DFT results

Q: What does hybrid DFT (HSE06) give for GaAl<sub>7</sub>Cd<sub>6</sub>Pt<sub>2</sub>Sr<sub>4</sub> (#121)?
A: The ΔH<sub>mix</sub> relative to Sr<sub>2</sub>PtCd<sub>3</sub>Ga<sub>4</sub> (P-4m2) and Sr<sub>2</sub>PtCd<sub>3</sub>Al<sub>4</sub> (P-4m2) is -1.475 meV/atom.